Calculated properties

F solute at the Σ9(114)[1-10] STGB in bcc Mo, substituting for Mo 1.4 Å from the boundary plane, one solute atom per 0.84 nm² by DFT (r2SCAN) (remark: this method missed its lab check; the solute relaxes over 1 Å off that site) => segregation energy ΔE_seg from a bulk Mo substitutional site (negative if bound) -1.79 eV
gas-phase ion-pair formation e⁻ + BHEt2 → BEt2⁺ + H⁻ + e⁻ by CCSD(T)//ωB97X-D3(BJ) (remark: not checked against measurements) => thermodynamic threshold energy at 0 K 9.62 eV